Relaxed structures from a DFT study of Mg on Al's site next to Si on Al's site in LaAlO3 (R-3c)

They can include metastable forms and reference structures, such as a clean host or a free molecule. Learned potentials proposed many of the starting structures, and made any amorphous part.

A periodic cell (Al30La32MgO96Si, charge +2, net moment 2 μB), relaxed in HSE06:
160
Lattice="0 0 -13.0697 0 -12.3752 4.3566 -10.7172 6.1876 4.3566" pbc="T T T"
O -1.413 -0.609 -11.959
Al -2.665 -1.539 -10.884
O -0.185 -4.668 -9.774
La -2.661 -4.642 -9.797
O -1.252 -2.184 -9.797
O -2.833 -0.017 -9.757
La -5.335 0.056 -9.828
Al -2.672 -7.736 -8.708
Al -5.329 -3.133 -8.707
Al -0.018 -3.112 -8.723
Al -2.684 1.549 -8.715
O -5.261 -1.515 -7.738
La -2.667 -10.822 -7.631
O -1.419 -8.66 -7.625
O -4.075 -8.333 -7.594
La -5.344 -6.177 -7.588
O -2.498 -6.161 -7.644
La -0.003 -6.187 -7.622
O -4.095 -3.971 -7.589
O -6.789 -3.701 -7.625
O -1.418 -3.693 -7.609
La -2.699 -1.555 -7.637
La -8.063 -1.534 -7.584
O -6.781 0.664 -7.627
O -9.467 0.936 -7.609
O -4.092 0.926 -7.615
O -7.86 3.106 -7.648
La -5.362 3.093 -7.629
O -9.46 5.253 -7.643
O -1.392 0.605 -7.547
Al -5.369 0.001 -6.554
Al 0 -9.26 -6.521
Al -8.042 -4.639 -6.527
Al -2.672 -4.633 -6.527
Si -0.023 0.003 -6.518
Al -8.044 4.625 -6.545
O -3.954 -9.941 -5.453
La -2.686 -7.732 -5.452
O -3.943 -5.573 -5.469
O -6.616 -5.284 -5.465
O -6.611 -0.947 -5.464
O -1.209 -0.897 -5.509
O -3.931 -0.673 -5.501
O -9.285 -0.643 -5.468
La -8.035 1.533 -5.462
O -9.315 3.682 -5.453
La -10.713 6.184 -5.46
O -1.258 -10.224 -5.437
La -8.043 -7.728 -5.43
O -5.538 -7.747 -5.438
O -0.221 -7.711 -5.449
O -1.264 -5.262 -5.439
La -10.714 -3.094 -5.427
O -8.209 -3.109 -5.424
La -5.361 -3.103 -5.426
O -2.831 -3.096 -5.424
La -0.016 -3.114 -5.443
O -5.523 1.516 -5.427
La -2.71 1.543 -5.442
Al -10.71 -6.19 -4.351
Al -5.359 -6.188 -4.361
Al -0.005 -6.186 -4.362
Al -8.041 -1.553 -4.353
Al -2.689 -1.554 -4.362
Al -5.351 3.087 -4.362
O -2.507 -9.28 -3.291
La -0.042 -9.268 -3.276
O -4.1 -7.097 -3.266
O -6.774 -6.803 -3.259
O -10.515 -4.635 -3.254
O -5.177 -4.626 -3.297
La -2.67 -4.642 -3.267
O -1.411 -2.447 -3.282
O -4.113 -2.151 -3.268
O -9.469 -2.143 -3.263
O -7.868 0.014 -3.289
La -5.361 -0.001 -3.274
O -2.505 0.004 -3.308
O -9.466 2.217 -3.259
O -4.094 2.167 -3.277
O -6.776 2.476 -3.256
La -8.079 4.566 -3.33
O -1.411 -6.81 -3.242
La -8.029 -4.645 -3.227
O -6.794 -2.468 -3.232
La -0.014 0.005 -3.237
O -10.574 4.724 -3.237
Al -2.68 -7.743 -2.181
Al -5.336 -3.1 -2.168
Al -2.675 1.544 -2.184
Al -8.041 1.553 -2.184
O -0.196 -10.926 -1.079
O -3.946 -8.675 -1.121
O -6.615 -8.392 -1.093
O -1.27 -8.408 -1.093
O -8.241 -6.279 -1.09
La -5.339 -6.223 -1.123
O -2.843 -6.21 -1.071
La -0.02 -6.189 -1.08
O -1.239 -4.035 -1.102
O -3.874 -3.708 -1.122
O -5.522 -1.55 -1.057
O -0.182 -1.555 -1.083
La -8.03 -1.518 -1.118
La -2.664 -1.535 -1.099
O -9.297 0.624 -1.11
O -3.939 0.621 -1.115
O -6.617 0.922 -1.103
O -8.226 3.107 -1.084
La -5.331 3.062 -1.119
O -6.496 -4.054 -1.04
O -9.318 -3.613 -1.048
Al -0.007 -9.278 0.008
Mg -8.062 -4.676 0.036
Al -2.665 -4.641 -0.012
Al -5.358 0.019 -0.003
Al -8.096 4.642 -0.001
La -5.261 -3.06 1.041
O -5.17 1.591 1.044
O -6.732 3.799 0.995
O -1.413 -9.915 1.096
La -2.655 -7.754 1.082
O -5.134 -7.743 1.083
O -1.435 -5.548 1.101
O -4.12 -5.244 1.074
O -2.512 -3.074 1.071
La -0.001 -3.096 1.079
O -9.452 -0.938 1.061
O -4.092 -0.878 1.109
O -6.783 -0.556 1.121
O -10.53 1.552 1.073
La -8.035 1.582 1.071
O -9.45 4.023 1.106
O -9.595 -5.3 1.216
O -6.805 -5.707 1.292
O -7.722 -3.049 1.279
Al -5.265 -6.191 2.188
Al -0.009 -6.188 2.181
Al -8.083 -1.467 2.186
Al -10.713 3.09 2.179
O -6.687 -7.057 3.163
O -9.39 -6.811 3.24
O -6.646 -2.241 3.194
O -6.64 2.181 3.199
O -1.257 -11.465 3.271
O -2.856 -9.295 3.277
O -1.261 -7.126 3.258
O -3.943 -6.835 3.283
O -5.497 -4.665 3.312
La -8.058 -4.631 3.329
O -9.327 -2.472 3.26
O -3.933 -2.481 3.253
O -8.216 -0.017 3.306
O -9.295 2.463 3.263
Al -8.046 1.556 4.35
O -7.883 -6.169 5.393
O -9.466 -4 5.444
O -10.564 -1.532 5.432
Al -5.346 -9.262 6.512
O -9.296 -5.573 7.61

A periodic cell (Al30La32MgO96Si, charge +1, net moment 1 μB), relaxed in HSE06:
160
Lattice="0 0 -13.0697 0 -12.3752 4.3566 -10.7172 6.1876 4.3566" pbc="T T T"
O -1.418 -0.62 -11.966
Al -2.673 -1.542 -10.885
O -0.199 -4.658 -9.793
La -2.677 -4.625 -9.798
O -3.932 -2.459 -9.803
O -1.254 -2.169 -9.785
La -5.356 0.013 -9.802
O -2.844 -0.001 -9.777
Al -2.675 -7.736 -8.711
Al -5.354 -3.084 -8.706
Al -0.019 -3.113 -8.726
O -6.768 0.627 -7.652
O -9.459 5.239 -7.659
O -1.427 -8.673 -7.636
O -4.082 -8.341 -7.606
La -5.347 -6.165 -7.596
O -2.485 -6.178 -7.63
O -4.092 -4.006 -7.623
O -6.78 -3.714 -7.613
O -1.416 -3.705 -7.613
La -2.695 -1.555 -7.629
La -8.037 -1.54 -7.618
O -5.168 -1.545 -7.609
O -1.389 0.585 -7.561
O -9.463 0.932 -7.615
O -4.083 0.927 -7.609
O -7.846 3.088 -7.631
La -5.357 3.087 -7.632
Al -0.011 -9.272 -6.544
Al -2.675 -4.635 -6.535
Al -5.35 -0.003 -6.534
Si -0.019 0.001 -6.523
Al -8.043 4.62 -6.547
O -5.548 -7.735 -5.459
La -2.683 -7.733 -5.453
O -0.213 -7.713 -5.457
O -3.942 -5.568 -5.472
O -6.62 -5.275 -5.454
O -2.847 -3.075 -5.45
O -1.201 -0.888 -5.501
O -9.291 -0.622 -5.454
La -8.035 1.525 -5.462
O -9.316 3.682 -5.454
O -1.267 -10.221 -5.446
O -3.952 -9.909 -5.436
La -8.04 -7.728 -5.439
O -1.267 -5.25 -5.429
La -10.711 -3.093 -5.437
O -8.217 -3.1 -5.441
La -5.364 -3.097 -5.438
La -0.014 -3.114 -5.443
O -6.612 -0.932 -5.447
O -3.918 -0.617 -5.438
O -5.542 1.535 -5.448
La -2.698 1.549 -5.444
Al -2.683 -10.823 -4.359
Al -5.359 -6.189 -4.365
Al -0.003 -6.183 -4.36
Al -8.045 -1.553 -4.353
Al -2.689 -1.546 -4.351
Al -5.349 3.085 -4.362
O -2.484 -9.289 -3.278
O -4.098 -7.117 -3.282
O -6.774 -6.812 -3.264
O -1.415 -6.808 -3.251
O -10.532 -4.648 -3.275
O -5.161 -4.642 -3.291
La -2.673 -4.641 -3.265
O -1.413 -2.466 -3.3
O -4.112 -2.159 -3.267
O -9.481 -2.15 -3.283
La -10.715 -0.002 -3.271
O -7.864 0.006 -3.275
La -5.37 -0.01 -3.268
O -2.481 -0.01 -3.276
O -4.093 2.146 -3.292
O -9.463 2.199 -3.274
O -6.773 2.469 -3.255
La -8.081 4.568 -3.333
La -8.038 -4.648 -3.231
O -6.798 -2.486 -3.245
O -10.566 4.701 -3.22
Al -2.673 -7.745 -2.186
Al -5.34 -3.106 -2.168
Al 0 -3.093 -2.18
Al -8.043 1.544 -2.18
Al -2.676 1.54 -2.185
O -0.195 -10.911 -1.104
O -3.94 -8.673 -1.118
O -6.614 -8.377 -1.08
O -1.259 -8.388 -1.088
O -8.247 -6.28 -1.101
La -10.713 -6.183 -1.108
La -5.342 -6.215 -1.127
O -2.856 -6.202 -1.087
La -0.004 -6.191 -1.094
O -6.502 -4.069 -1.069
O -1.244 -4.028 -1.1
O -9.349 -3.66 -1.114
O -3.881 -3.699 -1.112
La -8.048 -1.565 -1.078
O -5.54 -1.548 -1.073
La -2.68 -1.543 -1.086
O -0.198 -1.544 -1.101
O -9.301 0.627 -1.106
O -3.946 0.626 -1.111
O -6.623 0.935 -1.081
O -8.238 3.117 -1.102
La -5.337 3.059 -1.115
Al -0.001 -9.277 0.006
Mg -8.079 -4.653 0.019
Al -2.678 -4.637 -0.008
Al -5.36 0.009 0
Al -0.001 -0.003 -0.005
Al -8.094 4.644 -0.006
O -6.737 3.777 0.983
La -0.008 -12.367 1.113
O -1.413 -9.918 1.085
O -5.124 -7.754 1.097
La -2.651 -7.749 1.077
O -1.437 -5.565 1.087
O -4.129 -5.242 1.07
La -10.712 -3.078 1.069
La -5.362 -3.053 1.085
O -2.497 -3.09 1.093
La -0.006 -3.1 1.077
O -9.456 -0.921 1.071
O -4.093 -0.904 1.09
O -6.768 -0.589 1.115
La -2.675 1.545 1.087
O -10.528 1.554 1.083
La -8.036 1.55 1.081
O -5.168 1.572 1.065
O -9.454 4.026 1.099
O -9.601 -5.325 1.194
O -7.824 -3.053 1.166
O -6.804 -5.71 1.271
Al -5.267 -6.187 2.184
Al -0.008 -6.19 2.177
Al -8.034 -1.531 2.192
O -6.682 -7.053 3.162
O -9.382 -6.791 3.243
O -6.642 2.188 3.206
O -1.264 -11.448 3.276
O -2.87 -9.283 3.255
O -1.262 -7.127 3.255
O -3.946 -6.809 3.295
La -8.037 -4.594 3.287
O -5.518 -4.633 3.28
O -9.318 -2.473 3.266
O -6.615 -2.137 3.315
O -8.238 0.008 3.267
O -9.3 2.487 3.276
Al -8.046 1.553 4.344
O -7.869 -6.177 5.4
O -9.464 -4.014 5.43
O -10.549 -1.542 5.44
Al -5.349 -9.267 6.513
Al -8.041 -4.639 6.535
O -9.298 -5.574 7.601

A periodic cell (Al30La32MgO96Si), relaxed in HSE06:
160
Lattice="0 0 -13.0697 0 -12.3752 4.3566 -10.7172 6.1876 4.3566" pbc="T T T"
O -1.428 -0.619 -11.978
Al -2.677 -1.546 -10.887
O -0.194 -4.644 -9.802
O -3.926 -2.468 -9.797
O -1.245 -2.152 -9.782
La -5.355 0.003 -9.803
O -2.85 0.003 -9.785
Al -5.356 -3.088 -8.708
Al -0.007 -3.101 -8.717
Al -8.037 1.548 -8.713
O -9.473 5.222 -7.665
O -1.437 -8.681 -7.635
O -4.108 -8.347 -7.624
O -2.483 -6.188 -7.618
O -4.1 -4.025 -7.631
O -6.785 -3.717 -7.622
O -1.422 -3.701 -7.621
O -5.163 -1.553 -7.602
La -2.692 -1.559 -7.632
La -8.035 -1.545 -7.62
O -6.779 0.608 -7.635
O -1.39 0.575 -7.565
O -9.465 0.933 -7.623
O -4.09 0.927 -7.617
O -7.845 3.083 -7.61
Al -0.014 -9.269 -6.541
Al -2.676 -4.634 -6.536
Al -5.353 0 -6.533
Si -0.014 -0.001 -6.526
Al -8.044 4.628 -6.543
O -5.539 -7.73 -5.453
O -0.218 -7.701 -5.467
O -3.928 -5.564 -5.457
O -6.614 -5.261 -5.451
O -8.222 -3.086 -5.46
O -2.855 -3.063 -5.464
O -1.189 -0.887 -5.494
O -9.283 -0.605 -5.45
O -5.54 1.551 -5.456
O -1.265 -10.217 -5.436
O -3.936 -9.894 -5.437
La -8.033 -7.726 -5.441
La -2.689 -7.728 -5.449
O -1.258 -5.233 -5.429
La -10.712 -3.092 -5.44
La -5.366 -3.097 -5.444
O -6.604 -0.922 -5.445
O -3.911 -0.602 -5.438
La -8.035 1.547 -5.445
La -2.697 1.557 -5.438
O -9.305 3.696 -5.437
Al -2.684 -10.821 -4.357
Al -5.356 -6.185 -4.361
Al -0.004 -6.18 -4.359
Al -8.04 -1.543 -4.36
Al -2.686 -1.543 -4.353
Al -5.354 3.091 -4.355
La -5.358 -9.275 -3.265
O -2.485 -9.296 -3.26
O -4.099 -7.125 -3.281
O -6.779 -6.809 -3.274
O -1.425 -6.807 -3.261
O -10.533 -4.653 -3.264
O -5.152 -4.636 -3.294
La -2.676 -4.643 -3.266
O -6.787 -2.469 -3.283
O -1.419 -2.474 -3.304
O -9.482 -2.153 -3.291
O -4.106 -2.156 -3.27
La -10.713 0.003 -3.268
O -7.864 0.007 -3.267
La -5.372 -0.001 -3.26
O -2.476 -0.01 -3.271
O -4.102 2.14 -3.284
O -9.477 2.184 -3.262
O -6.787 2.473 -3.268
La -8.033 -4.638 -3.23
O -10.552 4.702 -3.208
Al -2.679 -7.737 -2.179
Al -5.343 -3.088 -2.189
Al -2.677 1.545 -2.183
Al -8.04 1.553 -2.177
O -0.198 -10.906 -1.116
O -3.928 -8.664 -1.093
O -1.248 -8.372 -1.088
O -6.606 -8.35 -1.076
O -8.263 -6.252 -1.143
La -10.701 -6.18 -1.107
La -5.375 -6.168 -1.078
O -2.857 -6.189 -1.093
La -0.005 -6.189 -1.091
O -6.537 -4.003 -1.138
O -1.242 -4.02 -1.095
O -3.898 -3.697 -1.096
O -9.357 -3.646 -1.104
La -8.04 -1.57 -1.077
O -5.537 -1.529 -1.093
La -2.683 -1.544 -1.082
O -0.2 -1.536 -1.114
O -9.292 0.628 -1.091
O -3.926 0.621 -1.093
O -6.61 0.946 -1.082
La -10.709 3.082 -1.085
O -8.227 3.112 -1.095
La -5.357 3.094 -1.088
Mg -8.046 -4.647 0.008
Al -2.674 -4.639 -0.002
Al -5.357 0.007 0.003
Al 0 -0.002 -0.006
Al -8.035 4.634 0.007
O -1.422 -9.911 1.075
O -5.148 -7.767 1.116
La -8.017 -7.721 1.07
La -2.674 -7.733 1.088
O -6.743 -5.64 1.13
O -1.422 -5.574 1.08
O -4.096 -5.259 1.09
La -10.705 -3.078 1.068
La -5.382 -3.102 1.074
O -2.485 -3.096 1.1
La -0.002 -3.1 1.084
O -9.471 -0.925 1.078
O -4.103 -0.929 1.09
O -6.778 -0.591 1.105
O -10.53 1.549 1.095
La -8.036 1.546 1.091
La -2.679 1.544 1.087
O -5.164 1.553 1.09
O -6.792 3.703 1.094
O -9.467 4.029 1.078
O -9.595 -5.327 1.186
O -7.839 -3.039 1.16
Al -5.35 -6.198 2.188
Al 0.001 -6.187 2.178
Al -8.035 -1.532 2.192
Al -10.716 3.099 2.173
O -2.866 -9.273 3.25
O -9.363 -6.777 3.236
La -8.019 -4.625 3.248
O -1.254 -11.434 3.274
O -6.618 -7.124 3.29
O -1.25 -7.119 3.266
O -3.931 -6.792 3.283
O -5.537 -4.628 3.269
La -2.686 -4.639 3.261
O -9.306 -2.481 3.273
O -6.608 -2.132 3.31
O -8.238 0.009 3.265
O -6.609 2.163 3.268
O -9.285 2.496 3.274
Al -2.679 -7.733 4.356
Al -10.714 -3.09 4.362
O -7.875 -6.189 5.43
La -5.363 -6.183 5.446
O -9.471 -4.029 5.428
La -10.711 -6.184 5.464
O -10.537 -1.549 5.452
Al -5.359 -9.28 6.535
Al -8.041 -4.639 6.532
O -9.294 -5.566 7.614

A periodic cell (Al30La32MgO96Si, charge +2, net moment 2 μB), relaxed in DD-r2SCAN (22.6% exact exchange):
160
Lattice="0 0 -13.0462 0 -12.3347 4.3487 -10.6821 6.1673 4.3487" pbc="T T T"
O -1.393 -0.645 -11.936
Al -2.657 -1.536 -10.859
O -0.145 -4.652 -9.756
La -2.651 -4.628 -9.774
O -1.268 -2.21 -9.772
La -5.318 0.052 -9.803
La -8.016 4.628 -9.767
O -2.786 -0.016 -9.74
Al -2.664 -7.715 -8.687
Al -5.31 -3.127 -8.684
Al -0.017 -3.104 -8.702
Al -2.676 1.539 -8.694
Al -10.675 6.162 -8.686
O -5.288 -1.518 -7.715
La -2.66 -10.789 -7.611
O -1.398 -8.602 -7.604
O -4.047 -8.346 -7.58
La -5.325 -6.161 -7.571
La -0.004 -6.173 -7.603
O -2.533 -6.146 -7.622
O -4.063 -3.929 -7.57
O -1.396 -3.719 -7.593
La -2.691 -1.552 -7.617
La -8.04 -1.532 -7.564
O -6.74 0.692 -7.606
O -9.42 0.892 -7.595
O -4.061 0.883 -7.6
O -7.879 3.091 -7.627
La -5.347 3.079 -7.611
O -9.413 5.267 -7.62
O -1.368 0.63 -7.53
Al -0.001 -9.233 -6.504
Al -8.017 -4.627 -6.509
Al -2.664 -4.621 -6.51
Al -5.352 -0.003 -6.537
Si -0.022 -0.003 -6.502
Al -8.018 4.606 -6.529
O -1.224 -0.863 -5.492
O -9.275 -0.675 -5.452
O -3.937 -0.706 -5.485
O -1.273 -10.16 -5.42
O -3.959 -9.941 -5.437
O -5.48 -7.722 -5.427
La -2.675 -7.708 -5.436
O -0.181 -7.689 -5.435
O -3.948 -5.522 -5.45
O -6.614 -5.302 -5.45
O -1.277 -5.281 -5.426
La -10.681 -3.087 -5.413
O -8.144 -3.101 -5.411
La -5.346 -3.095 -5.412
O -2.781 -3.088 -5.411
La -0.017 -3.109 -5.427
O -6.608 -0.912 -5.446
La -8.01 1.526 -5.445
O -5.465 1.508 -5.414
La -2.702 1.537 -5.426
O -9.303 3.703 -5.435
La -10.675 6.164 -5.445
Al -5.343 -6.172 -4.348
Al -0.006 -6.17 -4.349
Al -8.016 -1.552 -4.339
Al -2.68 -1.553 -4.349
Al -5.335 3.073 -4.349
O -2.534 -9.257 -3.276
La -0.045 -9.242 -3.263
O -4.069 -7.047 -3.254
O -6.736 -6.821 -3.253
O -5.202 -4.618 -3.281
La -2.665 -4.631 -3.256
O -1.389 -2.41 -3.269
O -9.42 -2.174 -3.253
O -4.081 -2.183 -3.261
O -7.881 0.008 -3.274
La -5.343 -0.006 -3.263
O -2.536 0 -3.296
O -4.064 2.19 -3.264
O -6.739 2.431 -3.25
La -8.049 4.549 -3.317
O -1.392 -6.825 -3.234
O -10.523 -4.624 -3.243
La -8.005 -4.634 -3.214
O -6.755 -2.433 -3.221
La -0.017 -0.001 -3.224
O -9.418 2.233 -3.248
O -10.575 4.7 -3.221
Al -2.673 -7.721 -2.171
Al -5.32 -3.094 -2.159
Al -8.015 1.544 -2.175
Al -2.668 1.535 -2.175
O -0.154 -10.889 -1.077
O -3.95 -8.617 -1.111
O -6.612 -8.402 -1.09
O -1.285 -8.414 -1.085
O -8.17 -6.258 -1.085
La -5.326 -6.204 -1.117
O -2.798 -6.192 -1.065
La -0.021 -6.169 -1.072
O -1.254 -3.99 -1.092
O -3.882 -3.731 -1.113
O -0.141 -1.553 -1.076
La -8.002 -1.521 -1.109
O -5.465 -1.545 -1.056
La -2.656 -1.535 -1.09
O -3.943 0.65 -1.104
O -9.282 0.652 -1.097
O -6.612 0.886 -1.097
O -8.158 3.097 -1.081
La -5.315 3.05 -1.109
O -6.495 -4.009 -1.028
O -9.307 -3.638 -1.041
Al -0.011 -9.249 0.015
Mg -8.038 -4.663 0.042
Al -2.658 -4.629 -0.006
Al -5.341 0.015 0.001
Al -8.068 4.622 0.003
La -5.247 -3.051 1.047
O -6.697 3.814 1.003
O -1.393 -9.919 1.097
O -5.161 -7.72 1.084
La -2.651 -7.732 1.085
O -1.415 -5.503 1.104
O -4.093 -5.261 1.074
O -2.54 -3.069 1.078
La 0 -3.088 1.084
O -9.406 -0.91 1.066
O -4.063 -0.851 1.11
O -6.745 -0.596 1.117
O -10.537 1.54 1.079
La -8.009 1.57 1.075
O -5.195 1.579 1.052
O -9.403 3.97 1.104
O -9.542 -5.322 1.218
O -6.768 -5.656 1.296
O -7.731 -3.047 1.291
Al -5.247 -6.175 2.192
Al -0.011 -6.171 2.183
Al -8.058 -1.463 2.188
Al -10.678 3.075 2.18
O -6.683 -6.995 3.156
O -9.377 -6.826 3.239
O -6.65 -2.27 3.187
O -6.634 2.206 3.206
O -1.271 -11.462 3.268
O -2.807 -9.266 3.274
O -1.276 -7.069 3.262
O -3.95 -6.85 3.281
La -8.042 -4.62 3.333
O -5.437 -4.649 3.307
O -9.317 -2.431 3.264
O -3.943 -2.437 3.255
O -8.146 -0.018 3.302
O -9.283 2.416 3.26
Al -8.02 1.547 4.348
O -7.898 -6.155 5.392
O -9.419 -3.959 5.441
O -6.75 -3.729 5.436
O -10.571 -1.534 5.432
Al -5.331 -9.235 6.505
O -9.284 -5.524 7.604

A periodic cell (Al30La32MgO96Si, charge +1, net moment 1 μB), relaxed in DD-r2SCAN (22.6% exact exchange):
160
Lattice="0 0 -13.0462 0 -12.3347 4.3487 -10.6821 6.1673 4.3487" pbc="T T T"
La -2.668 1.539 -11.956
O -1.399 -0.652 -11.944
Al -2.665 -1.538 -10.86
La -2.667 -4.612 -9.775
O -0.159 -4.641 -9.773
O -3.936 -2.419 -9.776
O -1.267 -2.193 -9.764
La -5.339 0.01 -9.779
O -2.796 -0.001 -9.757
Al -2.667 -7.713 -8.69
Al -5.337 -3.076 -8.685
Al -0.019 -3.104 -8.704
Al -2.675 1.544 -8.695
O -1.408 -8.612 -7.612
O -4.054 -8.352 -7.593
O -2.521 -6.16 -7.61
La 0 -6.173 -7.608
La -5.329 -6.147 -7.578
O -4.064 -3.962 -7.599
O -6.743 -3.735 -7.598
O -1.397 -3.726 -7.598
La -2.689 -1.551 -7.611
La -8.012 -1.535 -7.597
O -5.193 -1.54 -7.591
O -6.732 0.656 -7.627
O -9.419 0.894 -7.601
O -4.055 0.889 -7.595
O -7.864 3.076 -7.612
La -5.342 3.075 -7.614
O -9.415 5.255 -7.633
O -1.367 0.611 -7.542
Al -0.012 -9.244 -6.527
Al -8.015 -4.626 -6.517
Al -2.667 -4.621 -6.517
Al -5.333 -0.005 -6.517
Si -0.017 -0.003 -6.506
Al -8.017 4.603 -6.53
O -3.945 -5.518 -5.45
O -1.213 -0.855 -5.484
O -1.279 -10.157 -5.428
O -3.954 -9.909 -5.424
La -8.013 -7.705 -5.427
O -5.49 -7.71 -5.446
La -2.672 -7.71 -5.437
O -0.17 -7.692 -5.439
O -6.614 -5.29 -5.441
O -1.277 -5.268 -5.42
La -10.677 -3.085 -5.423
O -8.153 -3.091 -5.427
La -5.347 -3.088 -5.422
O -2.797 -3.067 -5.434
La -0.014 -3.108 -5.427
O -6.606 -0.899 -5.428
O -9.277 -0.652 -5.44
O -3.92 -0.649 -5.428
La -8.009 1.52 -5.445
O -5.484 1.527 -5.433
La -2.69 1.543 -5.429
O -9.302 3.703 -5.436
Al -5.342 -6.171 -4.352
Al -0.004 -6.165 -4.346
Al -8.019 -1.549 -4.339
Al -2.68 -1.544 -4.339
Al -5.333 3.072 -4.35
O -2.514 -9.263 -3.265
O -4.07 -7.066 -3.268
O -6.737 -6.827 -3.259
O -10.541 -4.633 -3.267
O -5.185 -4.631 -3.275
La -2.666 -4.629 -3.254
O -1.394 -2.426 -3.283
O -9.434 -2.177 -3.274
O -4.084 -2.186 -3.26
O -7.876 0.003 -3.262
La -5.352 -0.012 -3.256
O -2.513 -0.011 -3.266
O -9.418 2.217 -3.261
O -4.066 2.17 -3.276
La -8.052 4.553 -3.32
O -1.397 -6.82 -3.245
La -8.014 -4.635 -3.22
O -6.761 -2.451 -3.231
La -0.01 0.005 -3.232
O -6.738 2.428 -3.249
O -10.567 4.68 -3.207
Al -2.665 -7.721 -2.176
Al -5.323 -3.097 -2.158
Al -0.001 -3.085 -2.171
Al -8.016 1.537 -2.17
Al -2.668 1.533 -2.176
O -0.155 -10.873 -1.101
O -3.941 -8.616 -1.106
O -6.608 -8.387 -1.08
O -1.27 -8.391 -1.083
O -8.174 -6.259 -1.095
La -10.675 -6.163 -1.101
La -5.33 -6.195 -1.12
O -2.811 -6.183 -1.08
La -0.003 -6.17 -1.086
O -6.497 -4.024 -1.052
O -1.257 -3.984 -1.088
O -9.334 -3.687 -1.114
O -3.885 -3.718 -1.106
La -8.021 -1.566 -1.069
O -5.483 -1.541 -1.069
La -2.671 -1.542 -1.079
O -0.157 -1.541 -1.093
O -9.285 0.656 -1.093
O -3.948 0.654 -1.098
O -6.616 0.9 -1.077
La -5.32 3.049 -1.105
O -8.17 3.108 -1.097
Al -0.004 -9.247 0.012
Mg -8.056 -4.64 0.024
Al -2.671 -4.623 -0.002
Al -5.343 0.008 0.005
Al -0.002 -0.005 0
Al -8.066 4.628 -0.002
O -6.703 3.795 0.993
O -1.394 -9.917 1.085
O -5.151 -7.728 1.096
La -2.647 -7.726 1.079
O -1.419 -5.519 1.094
O -4.104 -5.258 1.07
La -10.675 -3.07 1.074
O -2.528 -3.082 1.098
La -0.006 -3.09 1.082
La -5.345 -3.044 1.09
O -9.412 -0.885 1.081
O -4.067 -0.875 1.096
O -6.733 -0.624 1.112
O -10.536 1.547 1.086
La -8.011 1.542 1.085
O -5.193 1.562 1.072
O -9.408 3.978 1.097
O -9.55 -5.344 1.194
O -7.845 -3.046 1.169
O -6.769 -5.658 1.278
Al -5.248 -6.171 2.188
Al -0.009 -6.171 2.179
Al -8.009 -1.528 2.193
O -6.676 -6.991 3.155
O -9.368 -6.803 3.24
O -6.634 2.213 3.214
O -1.275 -11.445 3.27
O -2.82 -9.254 3.255
O -1.274 -7.07 3.26
O -3.95 -6.824 3.29
La -8.016 -4.574 3.29
O -5.458 -4.62 3.28
O -9.303 -2.432 3.272
O -6.609 -2.168 3.307
O -8.169 0.007 3.266
O -9.286 2.443 3.27
Al -8.02 1.546 4.342
O -7.882 -6.16 5.396
O -9.419 -3.972 5.428
O -10.554 -1.54 5.439
Al -5.333 -9.239 6.507
O -9.283 -5.525 7.597
